Simulation summary

zinc-blende HgSe, +1.5% (001) biaxial strain by PBEsol => E_strained − E_unstrained 1.401 meV atom⁻¹, mean in-plane stress σ∥ (positive = tensile) 0.534 GPa
ZnMgO2 (No. 166), +1% uniaxial deformation along [1-100] by PBEsol => E_strained − E_unstrained 0.650 meV atom⁻¹, uniaxial stress (tension positive) 2.366 GPa
Mo4S3Se5 (No. 156), under biaxial strain of +1.6% in the (0001) plane, other dimensions fixed by MACE-MPA-0+D3(BJ) (machine-learned potential) => E_strained − E_unstrained 7.915 meV atom⁻¹, mean in-plane stress σ∥ (positive = tensile) 3.889 GPa
B2 ZnAg, uniaxial strain ∥ [111]: +1%, transverse dimensions constant by PET-OMAD-S (machine-learned potential) => E_strained − E_unstrained 0.853 meV atom⁻¹, uniaxial stress (tension positive) 1.779 GPa
Al2S3 (No. 167), -1.5% (0001) biaxial strain by PBE => E_strained − E_unstrained 5.430 meV atom⁻¹, mean in-plane stress σ∥ (positive = tensile) -3.318 GPa
SnGe3Si2N8 (Pm), +0.8% biaxial strain in the (001) plane by PBEsol => E_strained − E_unstrained 1.372 meV atom⁻¹, mean in-plane stress σ∥ (positive = tensile) 2.265 GPa
GaCe2Sb4As (No. 107), under biaxial strain of -3.6% in the (001) plane, other dimensions fixed by PBEsol => E_strained − E_unstrained 40.00 meV atom⁻¹, mean in-plane stress σ∥ (positive = tensile) -8.083 GPa
SnCuO2 (No. 99), +4.5% uniaxial deformation along [001] by PBE+D3(BJ) (remark: doubtful) => E_strained − E_unstrained -0.212 meV atom⁻¹
V3NbTa2N6 (No. 174), under biaxial strain of +3% in the (0001) plane, other dimensions fixed by MACE-MPA-0 (machine-learned potential) => E_strained − E_unstrained 34.32 meV atom⁻¹, mean in-plane stress σ∥ (positive = tensile) 15.75 GPa
GaInN2 (No. 8), +0.8% uniaxial deformation along [100] by PET-OMat-S (machine-learned potential) => E_strained − E_unstrained 0.518 meV atom⁻¹, uniaxial stress (tension positive) 1.501 GPa
Cu3AgO2 (No. 64), +2% (001) biaxial strain by PET-OMAD-S (machine-learned potential) => E_strained − E_unstrained 1.118 meV atom⁻¹, mean in-plane stress σ∥ (positive = tensile) 0.665 GPa
Ga4SeS3 (No. 156), -2.4% uniaxial deformation along [1-100] by PBE+D3(BJ) => E_strained − E_unstrained 4.205 meV atom⁻¹, uniaxial stress (tension positive) -2.382 GPa
Sn4Ge3Si5 (No. 8), +2% (100) biaxial strain by SevenNet-l3i5 (machine-learned potential) => E_strained − E_unstrained 5.522 meV atom⁻¹, mean in-plane stress σ∥ (positive = tensile) 1.597 GPa
CuZr (Cm), +2% biaxial strain in the (100) plane by EAM (force field) (remark: doubtful: it relaxed to a cell whose proportions differ from the given one's by over 8%) => E_strained − E_unstrained 7.225 meV atom⁻¹, mean in-plane stress σ∥ (positive = tensile) 3.243 GPa
Ni3IrSi4 (No. 6), +1.5% (010) biaxial strain by GFN1-xTB (tight binding) (remark: doubtful: it relaxed to a cell whose proportions differ from the given one's by over 8%) => E_strained − E_unstrained 2.521 meV atom⁻¹, mean in-plane stress σ∥ (positive = tensile) 1.978 GPa
PbTiSrBaO6 (No. 25), +1.6% (001) biaxial strain by r2SCAN => E_strained − E_unstrained 6.019 meV atom⁻¹, mean in-plane stress σ∥ (positive = tensile) 4.207 GPa